Simulation summary

Crystal & Space group & Case & Functional & Remark & Result \\
\hline
Ir5 Ti6 W1 & Cmmm & (010)-oriented surface, t_film = 6.4 Å & r²SCAN+D3(BJ)-ATM+SOC & - & density of states within about 0.2 eV of the Fermi level 0.828 states/eV per atom \\
In2AuCoSb2 & - & (11-20) film, about 9 Å thick (on the ordered crystal's own axes), with Ag for the outermost In & DFT-r2SCAN & - & density of states within about 0.2 eV of the Fermi level 0.501 states/eV per atom; spin polarisation near the Fermi level 0.89 %; largest spin moment on one atom 1.779 μB \\
Nb1 O4 Sr2 & I4/mmm & (100)-oriented surface, t_film = 4.0 Å & DFT-r2SCAN & - & density of states within about 0.2 eV of the Fermi level 0.449 states/eV per atom \\
ZrCuGa & Pnma & (100) surface, 12.9 Å film & DFT-PBEsol & - & density of states within about 0.2 eV of the Fermi level 0.854 states/eV per atom \\
Ba2 S3 Y1 & C2/m & (010)-oriented surface, t_film = 6.3 Å & DFT-HSE06 & - & density of states within about 0.2 eV of the Fermi level 0.310 states/eV per atom \\
Hf1 Pd1 Si1 & P6̄2m & (101̄0)-oriented surface, t_film = 7.6 Å & DFT-r2SCAN & - & density of states within about 0.2 eV of the Fermi level 0.392 states/eV per atom \\
C3 Mo1 Ti2 & Pnma & (001)-oriented surface, t_film = 13.7 Å & DFT (LDA) & - & density of states within about 0.2 eV of the Fermi level 0.375 states/eV per atom \\
cobalt aluminide (CoAl) & P3m1 & (112̄0)-oriented surface, t_film = 8.0 Å & DFT-r2SCAN & - & density of states within about 0.2 eV of the Fermi level 0.551 states/eV per atom; spin polarisation near the Fermi level -32.73 %; largest spin moment on one atom 1.847 μB \\
In1 Pt2 Y1 & - & (010) film, slab thickness of about 9 Å, indexed in the ordered cell, In atoms nearest the surface replaced with Al & DFT-HSE06 & - & density of states within about 0.2 eV of the Fermi level 0.397 states/eV per atom \\
Hf2 N4 Nb1 Ti1 & I4̄m2 & (100)-oriented surface, t_film = 11.0 Å & DFT-HSE06 & - & density of states within about 0.2 eV of the Fermi level 0.321 states/eV per atom \\
Ag2 Ba3 Sn2 & C2/m & (010)-oriented surface, t_film = 9.9 Å & DFT-HSE06 & - & density of states within about 0.2 eV of the Fermi level 0.473 states/eV per atom \\
Ca2 Ga6 Y1 & P6/mmm & (101̄0)-oriented surface, t_film = 19.0 Å & DFT (LDA) & - & density of states within about 0.2 eV of the Fermi level 0.558 states/eV per atom \\
Nb5 Pd2 & I4/mmm & (100)-oriented surface, t_film = 6.6 Å & DFT-r2SCAN & - & density of states within about 0.2 eV of the Fermi level 1.177 states/eV per atom \\
Ga4 Tb1 Ti2 & I4/mmm & (101)-oriented surface, t_film = 4.2 Å & DFT-r2SCAN & - & density of states within about 0.2 eV of the Fermi level 0.815 states/eV per atom; spin polarisation near the Fermi level -8.02 %; largest spin moment on one atom 6.060 μB \\
Al2 As3 B3 Sb2 & Imm2 & (010)-oriented surface, t_film = 5.6 Å & DFT-HSE06 & doubtful: the cells may differ in a second way, such as a distortion that only some of them made, so their differences needn't come from the stated change & density of states within about 0.2 eV of the Fermi level 0.253 states/eV per atom \\
Al4 Ni3 Ti1 & I4/mmm & - & DFT-r2SCAN & - & density of states within about 0.2 eV of the Fermi level 0.469 states/eV per atom; spin polarisation near the Fermi level -7.02 %; largest spin moment on one atom 0.745 μB \\
IrRh2Al3 & P4/mmm & (110) surface, 8.4 Å film & DFT-PBEsol & - & density of states within about 0.2 eV of the Fermi level 0.419 states/eV per atom \\
Pd2 Sr1 Zr1 & P4/mmm & - & DFT (LDA) & - & density of states within about 0.2 eV of the Fermi level 0.630 states/eV per atom; mean Fermi velocity 3.945 10⁵ m/s \\
GaAl5 & P-3m1 & - & DFT-PBEsol & - & density of states within about 0.2 eV of the Fermi level 0.396 states/eV per atom \\
C4 Nb1 Ta2 Ti1 & P4mm & (110)-oriented surface, t_film = 8.8 Å & DFT-PBEsol & - & density of states within about 0.2 eV of the Fermi level 0.305 states/eV per atom \\
Fe2 Mn1 Ni3 & P4/nmm & (101)-oriented surface, t_film = 9.9 Å & DFT-HSE06 & - & density of states within about 0.2 eV of the Fermi level 0.329 states/eV per atom; spin polarisation near the Fermi level -17.08 %; largest spin moment on one atom 4.166 μB \\
Al2 Ba3 Ge1 Si1 & - & (100) film, roughly 11 angstroms thick, using the ordered phase's crystallographic axes & DFT-PBEsol & - & density of states within about 0.2 eV of the Fermi level 0.960 states/eV per atom \\
Au2 In1 Mg3 & P4/mmm & (101)-oriented surface, t_film = 9.5 Å & DFT (LDA) & doubtful & density of states within about 0.2 eV of the Fermi level 0.342 states/eV per atom \\
Nb5Se4 & I4/m & (101) surface, 12.9 Å film & DFT-HSE06 & - & density of states within about 0.2 eV of the Fermi level 0.431 states/eV per atom \\
Ca2Pd3 & - & (110) film, about 9 Å thick & optPBE-vdW & - & density of states within about 0.2 eV of the Fermi level 0.450 states/eV per atom \\
Ga2 Ir1 & P6̄2m & (101̄0)-oriented surface, t_film = 6.1 Å & DFT-r2SCAN & doubtful & density of states within about 0.2 eV of the Fermi level 0.567 states/eV per atom \\
Ag3 Te2 & P4̄2₁m & - & DFT-HSE06 & - & density of states within about 0.2 eV of the Fermi level 0.684 states/eV per atom \\
TiPdNiAl & F-43m & - & vdW-DF3-opt1 & - & density of states within about 0.2 eV of the Fermi level 0.861 states/eV per atom; mean Fermi velocity 3.114 10⁵ m/s \\
La2NiCuO6 & - & (11-20) film, about 11 Å thick, with S for the outermost O & DFT-r2SCAN & - & density of states within about 0.2 eV of the Fermi level 0.249 states/eV per atom \\
In5 La4 Y1 & P4/mmm & (110)-oriented surface, t_film = 5.4 Å & optB88-vdW & - & density of states within about 0.2 eV of the Fermi level 0.948 states/eV per atom \\
LaScCu4 & P6/mmm & (10-10) surface, 11.0 Å film & DFT-HSE06 & - & density of states within about 0.2 eV of the Fermi level 0.566 states/eV per atom \\
Ag2 In3 & C2/m & (100)-oriented surface, t_film = 13.5 Å & DFT-r2SCAN & - & density of states within about 0.2 eV of the Fermi level 0.358 states/eV per atom \\